{"formula": "C at the Σ3 (112)[1-10] symmetric tilt grain boundary in fcc Ir", "case": "one solute atom per 0.72 nm²", "xc": "r²SCAN", "remark": "this method missed its lab check", "segregation energy from an interstitial site in bulk Ir (negative if bound) (most stable site) [eV]": -1.06}
{"formula": "the gas-phase ligand exchange MoCl4 + Zn(C2H5)2 → Mo(C2H5)Cl3 + Zn(C2H5)Cl", "xc": "transition-state theory with Eckart tunneling on ωB97M-V//ωB97X-D3(BJ)", "remark": "not checked against measurements; a lower saddle may exist; overstated, as the saddle lies below the reactants", "log10 of the rate constant in cm³ molecule⁻¹ s⁻¹ (100 °C, high-pressure limit)": -14.6, "log10 of the rate constant in cm³ molecule⁻¹ s⁻¹ (200 °C, high-pressure limit)": -14.8, "log10 of the rate constant in cm³ molecule⁻¹ s⁻¹ (300 °C, high-pressure limit)": -14.9, "log10 of the rate constant in cm³ molecule⁻¹ s⁻¹ (400 °C, high-pressure limit)": -14.9}
{"formula": "amorphous In-Ga-Zn oxide (In:Ga:Zn = 1:1:4)", "case": "Zn atom (neighbours O at 1.92, 1.96, 1.97 and 2.08 Å; nearest metal In at 2.89 Å; 2.33 Å from the defect) at interstitial H (charge +1; as a hydroxyl; nearest metals Zn at 2.3 Å, Zn at 2.4 Å, Zn at 2.5 Å, Zn at 2.6 Å and In at 2.7 Å)", "xc": "HSE06 on r²SCAN geometries", "remark": "such values missed their lab check; a learned potential made the glass; the sign means little, as η is near 1", "quadrupole coupling C_Q of ⁶⁷Zn [MHz]": -18.8, "field-gradient asymmetry η": 0.89}
{"formula": "the first transition state in the aqueous cleavage of the Si-O bond of Si(OH)3-OSiH3 (a cluster model of SiO2) by F⁻", "case": "6 further explicit waters, etchant at 1 mol/L, associative path; at this point: Si-F forms", "xc": "ωB97M-V/SMD//B3LYP-D4", "Si-O Wiberg bond order (bond to the leaving group)": 0.65, "intrinsic atomic orbital charge on the central Si [e]": 1.91, "intrinsic atomic orbital charge on the leaving O [e]": -1.03, "Si-F Wiberg bond order (forming bond)": 0.19}
{"formula": "first intermediate in the aqueous cleavage of the Si-O bond of Si(OH)F2-OSiH3 (a cluster model of SiO2) by HF with acetic acid", "case": "3 further explicit waters, etchant at 1 mol/L, its parts already together, associative path; at this point: adduct", "xc": "ωB97M-V/SMD//B3LYP-D4", "Si-O Wiberg bond order (bond to the leaving group)": 0.67, "intrinsic atomic orbital charge on the central Si [e]": 2.00, "intrinsic atomic orbital charge on the leaving O [e]": -1.01}
{"formula": "gaseous HfF(NH3)", "case": "name: amminefluorohafnium", "xc": "ωB97M-V without VV10//ωB97X-D3(BJ)", "dipole moment [D]": 6.97}
{"formula": "gas-phase dissociative ionization e⁻ + SnH2(vinyl) → SnH2 + C2H3⁺ + 2 e⁻", "xc": "PBE0-D3(BJ)//ωB97X-D3(BJ)", "remark": "not checked against measurements", "thermochemical threshold energy at 0 K [eV]": 10.79}
{"formula": "substitutional O on the N site in the TiN(001)/m-HfO2(010)/TiN(001) metal–insulator–metal stack", "case": "in the electrode's outer plane at interface 1, at a site bonded to 5 Ti, 9.4×10¹³ per cm²", "xc": "PBEsol", "remark": "one site in one model", "Bader charge of the O atom [e]": -1.34}
{"formula": "gas-phase reaction In(OMe)3 + H2O → In(OH)(OMe)2 + MeOH", "xc": "PBE0-D3(BJ)", "magnitude of the transition state's imaginary frequency [cm-1]": 867, "O-H distance in the transition state (breaking bond) [Å]": 1.194, "In-O distance in the transition state (breaking bond) [Å]": 2.141, "O-H distance in the transition state (forming bond) [Å]": 1.241, "In-O distance in the transition state (forming bond) [Å]": 2.173}
{"formula": "[Fe(C2H4NO2)2(H2O)2]+ in aqueous media", "case": "octahedral, sextet, ligand bound by 2 amine N and 2 carboxyl O; ligand, in any protonation state: glycinate", "xc": "B3LYP-D4/C-PCM with no outer waters", "O-H bond length of the most positive H [Å]": 0.973, "zero-point energy [kJ/mol]": 499.1, "coordination number of Fe": 6}
{"formula": "an isolated pair of neutral He and Cs atoms", "case": "lowest electronic state found, head-on collision, by centre-of-mass energy", "xc": "scalar-relativistic LDA", "remark": "not checked against measurements", "distance of closest approach (at 1 eV) [Å]": 2.041, "distance of closest approach (at 3 eV) [Å]": 1.728, "distance of closest approach (at 10 eV) [Å]": 1.362, "distance of closest approach (at 30 eV) [Å]": 1.022, "distance of closest approach (at 100 eV) [Å]": 0.717, "distance of closest approach (at 300 eV) [Å]": 0.4863}
{"formula": "cleavage of the Si–Sn bond by aqueous HF2⁻ in the SiF3-SnH3 cluster model of SiGeSn", "case": "3 further explicit waters, etchant at 1 mol/L, associative path", "xc": "LC-ωPBE-D3(BJ)/SMD//B3LYP-D4", "remark": "this method missed its lab check; no saddle was found, so a constrained structure stands in for it", "Gibbs energy of the first transition state relative to the separated reactants (Si-F forms, 25 °C) [kJ/mol]": 26.7}
{"formula": "aqueous cleavage of the Si-Si bond of SiH2(OH)-SiH2PH2 (a cluster model of phosphorus-doped silicon) by water", "case": "3 further explicit waters, in pure water, direct path with no adduct", "xc": "PBE0-D3(BJ)/SMD//B3LYP-D4", "remark": "this method missed its lab check", "Gibbs energy barrier at 25 °C (largest rise from the reactants or any minimum reached first) [kJ/mol]": 102.6, "log10 of the Eyring rate per bond in s⁻¹ (25 °C, in pure water)": -5.2}
{"formula": "reaction intermediate of WBr5 + BH3 → WHBr4 + BH2Br (ligand exchange, gas phase)", "case": "doublet, with both the old and the new bonds", "xc": "ωB97M-V//ωB97X-D3(BJ)", "remark": "not checked against measurements; strong spin-orbit coupling is left out", "enthalpy at 298 K relative to the separated reactants [kJ/mol]": -81.0}
{"formula": "Σ51 (117)[1-10] symmetric tilt grain boundary in rock-salt TiN", "xc": "r²SCAN", "radius of the largest interstitial hole, to the nearest nucleus [Å]": 2.70}
{"formula": "amorphous In-Ga-Zn oxide (In:Ga:Zn = 2:1:1)", "case": "Ga atom (bonded to 5 O; 3.76 Å from the defect) at an O vacancy holding one H (charge +1; as H on metal; the missing O was bonded to 2 Ga and 1 Zn; nearest metals Ga at 1.8 Å, Zn at 1.9 Å, Ga at 2.6 Å, Ga at 2.7 Å and Ga at 3.7 Å)", "xc": "HSE06 on r²SCAN geometries", "remark": "such values missed their lab check; a learned potential made the glass", "quadrupole coupling C_Q of ⁷¹Ga [MHz]": 9.8}
{"formula": "gas-phase reaction AlH2(acac) → AlH2 + acac", "case": "acac: acetylacetonate", "xc": "r²SCAN-D4//PBE0-D3(BJ)", "remark": "not checked against measurements", "reaction enthalpy at 298 K [kJ/mol]": 561.0}
{"formula": "a-In–Ga–Zn–O with cation ratio In:Ga:Zn = 2:1:2", "case": "Zn atom (bonded to 5 O at 1.90 to 2.29 Å), defect-free, quenched sample 4", "xc": "r²SCAN", "remark": "such values missed their lab check; a learned potential made the glass", "quadrupole coupling C_Q of ⁶⁷Zn [MHz]": 15.0, "field-gradient asymmetry η": 0.84}
{"formula": "the reaction 2 Ni(PF3)4(g) + 1/2 Si2Cl6(g) + 3/2 H2(g) → Ni2Si(s) + 8 PF3(g) + 3 HCl(g)", "xc": "ωB97M-V with measured sublimation enthalpies and rev-vdW-DF2's formation energy of the solid", "remark": "this method missed its lab check", "reaction enthalpy at 298 K [eV]": 2.58}
{"formula": "α-Ga2O3", "case": "Ti at an interstitial site, in the growth that favours it most, with chemical potentials relative to the elements of -3.44 eV for Ti", "xc": "r²SCAN with HSE06 band edges", "remark": "a lower state may be missing; not checked against measurements", "formation energy with Fermi level at valence band top (charge +2) [eV]": -2.21}
{"formula": "the Al vacancy on Al-terminated CsCl-type OsAl(100)", "case": "ideal cut, lowest-energy termination", "xc": "PBEsol", "remark": "not checked against measurements", "effective formation energy (against the bulk, stoichiometric crystal at 300 °C) [eV]": 1.15}
{"formula": "HBr on unpassivated, bare W(110)", "case": "coverage 0.88 per nm², intact", "xc": "vdW-DF2", "remark": "the same calculation in r2SCAN+rVV10 missed its lab check; at best metastable, as a reacted form is lower in r2SCAN+rVV10", "adsorption energy (negative if bound) [eV]": -0.22}
{"formula": "clean Co(0001) surface", "case": "surface Co atom (bonded to 9 Co, and to 2 C and Mo of the adsorbate; 0.2 Å above the adsorbate-free surface's top heavy atom) beside intact adsorbed Mo(CO)6, coverage 1.19 per nm²", "xc": "r²SCAN ΔSCF on r²SCAN+rVV10 geometries", "remark": "its lab check passed, but had no case like this; its calibration, in a metal, may not carry over; at best metastable, as a reacted form is lower; about the mean of a spin-split line", "core-level Co 2p3/2 binding energy (from the Fermi level, calibrated to one measured line) [eV]": 778.27}
{"formula": "Si-terminated fluorite CoSi2(111) joined to a like-terminated fluorite CoSi2(111) slab through 8.2 × 10¹⁴ atoms cm⁻² of sulfur", "case": "listed from the bottom up, close-packed rows parallel, the two leads aligned", "xc": "r²SCAN + Landauer transport", "remark": "this method missed its lab check on sharp joins of pure metals; an idealized interface", "specific resistance [fΩ m²]": 5.36, "mean electron reflection probability [%]": 81.6, "Landauer conductance per area [×10¹⁵ S/m²]": 0.1524}
{"formula": "a-In–Ga–Zn–O with cation ratio In:Ga:Zn = 1:3:6", "case": "O atom (bonded to 1 Ga and 2 Zn at 1.83 to 2.13 Å), defect-free, quenched sample 2", "xc": "r²SCAN", "remark": "such values missed their lab check; a learned potential made the glass", "quadrupole coupling C_Q of ¹⁷O [MHz]": 5.47, "field-gradient asymmetry η": 0.41}
{"formula": "diamond-structure Si (Fd-3m) in which Sn replaces 1.56% of the atoms (N_Sn = 7.7×10²⁰ cm⁻³)", "case": "periodic array of neutral dopants, at the undoped r2SCAN lattice, no spin-orbit coupling", "xc": "r²SCAN", "remark": "not checked against measurements", "band velocity relative to the undoped band's (corrected for the array's band folding, conduction band, at the level that one electron per dopant would reach)": 0.99, "spectral weight kept by the unfolded band (conduction band, at the level that one electron per dopant would reach) [%]": 98, "share of the band on Sn (conduction band, at the level that one electron per dopant would reach) [%]": 2.0, "share of the band on the replaced atom before doping (conduction band, at the level that one electron per dopant would reach) [%]": 1.6}
{"formula": "Be-Sn co-doped wurtzite GaN with 25% Be and 25% Sn on the cation sites", "case": "stress-free, one quasi-random Ga24Be12Sn12N48 cell", "xc": "HSE06", "remark": "this method missed its lab check", "calculated band gap (counting any defect levels) [eV]": 2.30}
{"formula": "B/P co-doped amorphous silica (3 B and 2 P per 14 Si, Si28B6P4O75 supercell)", "case": "one CH4 molecule, at one cell's bottleneck, in a ring of 5 Si, 1 B, 1 P and 7 O atoms, centred 1.93 Å from the nearest atom of the undisturbed glass, closest contact H to O 2.10 Å", "xc": "rev-vdW-DF2 on r²SCAN+rVV10 geometries", "remark": "not checked against measurements; the glass is a bond-switching model", "barrier to permeation (highest point of the easiest path through the glass, relative to the free gas) [eV]": 1.35, "barrier to diffusion (highest point of the easiest path through the glass, relative to the lowest site) [eV]": 1.55}
{"formula": "pair of neutral Cr and Ba atoms in vacuum", "case": "lowest electronic state found, classical scattering by the repulsive part of the potential, by centre-of-mass energy", "xc": "scalar-relativistic ωB97M-V", "remark": "not checked against measurements", "momentum-transfer cross section (at 100 eV) [Å²]": 4.46, "momentum-transfer cross section (at 300 eV) [Å²]": 2.79, "momentum-transfer cross section (at 1000 eV) [Å²]": 1.49, "momentum-transfer cross section (at 3000 eV) [Å²]": 0.783}
{"formula": "alpha-quartz SiO2", "sg": "P3221", "case": "N on O's site, charge 0, spin 1/2, about C1 symmetry, nucleus: O with 2 Si at 1.61 to 1.62 Å, 2.67 Å from the atom with the most spin", "xc": "r²SCAN on HSE06 geometries", "remark": "in a test radical the isotropic part was over 25% off the all-electron value", "isotropic ¹⁷O hyperfine coupling a [MHz]": -2.83, "axial ¹⁷O hyperfine coupling b (A∥ = a + 2b) [MHz]": -4.53}
{"formula": "clean Cu(111) surface", "case": "reaction HfCp(NMe2)3 → Hf(C5H5)(NMe2)2* + NMe2* (HfCp(NMe2)3 = (cyclopentadienyl)tris(dimethylamido)hafnium) at a full inhibitor layer of pyrrole (bound by pyrrole → C4H4N* + ½ H2; 4.0 per nm²), 1.48 nm² cell", "xc": "rev-vdW-DF2//r²SCAN+rVV10", "remark": "not checked against measurements; a product has no bond to the surface, and might desorb; the inhibitors move aside, over an unknown barrier", "reaction energy (from the separated reactants to the adsorbed products) [eV]": -0.57}
{"formula": "distorted cubic TaN(100) without adsorbates", "case": "F atom (bonded to Ta of the surface; F-surface Ta 1.88 Å) of reacted hexafluorobutadiene (split into C4F2 (on N and Ta) and 4 × F (on Ta)), coverage 0.65 per nm²", "xc": "PBEsol ΔSCF on r²SCAN+rVV10 geometries", "remark": "not checked against measurements; the thin slab distorts; the surface is metastable, as it has a lower form; the slab is probably too thin, so it may be 0.4 eV off; other products may be lower", "core-level F 1s binding-energy shift (relative to F bonded to C in gaseous C4F6, 1.31 Å from its heavy neighbour, after adding the adsorbate-free surface's work function) [eV]": -6.64}